First-principles data

| Crystal | Functional | Remark | Result |
|---|---|---|---|
| Ca₃VN₃(001) [Cmcm]/GaP(110) [F4̄3m] interface | r2SCAN+rVV10 | - | work of separation 1.38 J/m²; shortest distance across 2.09 Å; interface dipole -1.76 eV |
| P21/m MoTe2(001) on Fm-3m Cu(100), fit 2 | r2SCAN+rVV10 | - | work of separation 1.13 J/m²; shortest distance across 2.52 Å; contact potential 0.0552 eV |
| PtTe(0001) [R3̄m]/ZrSiO₄(100) [I4₁/amd] interface | r2SCAN+rVV10 | this method failed a lab check: work of separation | work of separation 0.366 J/m² |
| Na₂S₅(110) [Pnma]/CuInSe₂(110) [I4̄2d] interface | r2SCAN+rVV10 | - | work of separation 0.395 J/m²; shortest distance across 2.26 Å; interface dipole -1.30 eV |
| BaNb₇O₉(001) [P4/mmm]/Ta₂C(011̄1) [P3̄m1] interface | r2SCAN+rVV10 | - | work of separation 2.09 J/m²; shortest distance across 2.11 Å; contact potential -1.59 eV |
| WSe₂(0001) [P6₃/mmc]/BaTiO₃(100) [P4mm] interface, fit 2 | r2SCAN+rVV10 | - | work of separation 0.519 J/m²; shortest distance across 2.96 Å; interface dipole -0.283 eV |
| Pm-3m TbZn(110) on P6/mmm BaAg5(11-21) | r2SCAN+rVV10 | - | work of separation 1.79 J/m²; shortest distance across 2.48 Å; contact potential 0.325 eV |
| LaTaO₄(100) [P2₁/c]/Cu₃VSe₄(110) [P4̄3m] interface | r2SCAN+rVV10 | - | work of separation 0.788 J/m²; shortest distance across 1.88 Å; interface dipole -0.476 eV |
| MnF₂(101) [P4₂/mnm]/Zr₃GeO₈(101) [I4̄2m] interface, fit 2 | r2SCAN+rVV10 | - | work of separation 1.48 J/m²; shortest distance across 1.98 Å; interface dipole -0.273 eV |
| I41/amd ZrSiO4(110) on Pnma Ca2Ge(100) | r2SCAN+rVV10 | - | work of separation 0.835 J/m²; shortest distance across 2.24 Å; interface dipole 1.28 eV |
| InP(111)B [F4̄3m]/SrIn₂P₂(0001) [P6₃/mmc] interface, fit 2 | r2SCAN+rVV10 | - | work of separation 1.83 J/m²; shortest distance across 2.49 Å; interface dipole 1.24 eV |
| NaF(100) [Fm3̄m]/CsCuO(100) [Cmcm] interface | r2SCAN+rVV10 | - | work of separation 0.302 J/m²; shortest distance across 2.48 Å; interface dipole 0.135 eV |
| P63mc ZnO(0001)A on R-3m YOF(0001) | r2SCAN+rVV10 | - | work of separation 1.05 J/m²; shortest distance across 2.15 Å; interface dipole 0.602 eV |
| P-3m1 Mg3Sb2(0001) on Fm-3m BaF2(111) | r2SCAN+rVV10 | - | work of separation 1.13 J/m²; shortest distance across 1.99 Å; interface dipole 1.61 eV |
| NbB(001) [Cmcm]/Al₅C₃N(0001) [P6₃/mmc] interface | r2SCAN+rVV10 | this method failed a lab check: work of separation | work of separation 2.03 J/m² |
| AuSn(101̄0) [P6₃/mmc]/LiPb(101̄1) [R3̄m] interface | r2SCAN+rVV10 | - | work of separation 1.33 J/m²; shortest distance across 2.70 Å; contact potential 1.57 eV |
| GaSb(110) [F4̄3m]/HfS₃(001) [P2₁/m] interface, fit 2 | r2SCAN+rVV10 | - | work of separation 0.223 J/m²; shortest distance across 3.49 Å; interface dipole -0.181 eV |
| Im-3m Li(110) on I-42d CuGaTe2(110) | r2SCAN+rVV10 | this method failed a lab check: work of separation | work of separation 1.49 J/m² |
| SrAg₅(0001) [P6/mmm]/MoS₂(0001) [P6₃/mmc] interface | r2SCAN+rVV10 | this method failed a lab check: work of separation | work of separation 0.866 J/m² |
| YSe(100) [Fm3̄m]/Ru(0001) [P6₃/mmc] interface | r2SCAN+rVV10 | - | work of separation 2.41 J/m²; shortest distance across 2.68 Å; contact potential -2.24 eV |
| P63/mmc MoS2(0001) on Pca21 Bi2MoO6(100) | r2SCAN+rVV10 | - | work of separation 0.341 J/m²; shortest distance across 2.92 Å; interface dipole -0.325 eV |
| RbNdS₂(101̄4) [R3̄m]/HgCdTe₂(112) [P4̄m2] [zincblende (110)] interface | r2SCAN+rVV10 | - | work of separation 0.382 J/m²; shortest distance across 2.59 Å; interface dipole -1.05 eV |
| Pnma NiSi(001) on P-4m2 AlInP2(100) [zincblende (110)] | r2SCAN+rVV10 | this method failed a lab check: work of separation | work of separation 1.68 J/m² |
| W(110) [Im3̄m]/SrBi₂Ta₂O₉(100) [Cmc2₁] interface | r2SCAN+rVV10 | this method failed a lab check: work of separation | work of separation 3.19 J/m² |
| P63/mmc Re(0001) on Pna21 LiB3O5(100), fit 2 | r2SCAN+rVV10 | this method failed a lab check: work of separation | work of separation 0.872 J/m² |
| BaNb₇O₉(001) [P4/mmm]/TiN(100) [Fm3̄m] interface | r2SCAN+rVV10 | - | work of separation 2.56 J/m²; shortest distance across 2.10 Å; contact potential 0.310 eV |
| P4/mmm TiAlN2(001) [rock salt (100)] on P213 RuSi(100) | r2SCAN+rVV10 | this method failed a lab check: work of separation | work of separation 3.11 J/m² |
| Pt(111) [Fm3̄m]/ThNi₂(0001) [P6/mmm] interface, fit 2 | r2SCAN+rVV10 | - | work of separation 4.59 J/m²; shortest distance across 2.71 Å; contact potential 2.72 eV |
| Cu(111) [Fm3̄m]/V₂C(010) [Pbcn] interface | r2SCAN+rVV10 | - | work of separation 3.66 J/m²; shortest distance across 2.03 Å; contact potential 1.28 eV |
| TaN(101̄0) [P6̄2m]/NbAs₂(101̄) [C2/m] interface | r2SCAN+rVV10 | - | work of separation 2.20 J/m²; shortest distance across 2.52 Å |
| Ga(010) on a N-terminated ε-TaN-type TaN(112̄1) substrate | r2SCAN+rVV10 | - | work of separation 1.92 J/m²; work of adhesion (at most twice the metal's surface energy) 1.92 J/m²; contact angle 63.2 degrees; spacing 1.33 Å |
| Fm-3m Ca(111) on I4/mcm Nb5Si3(110) | r2SCAN+rVV10 | - | work of separation 2.30 J/m²; shortest distance across 2.80 Å; contact potential -1.76 eV |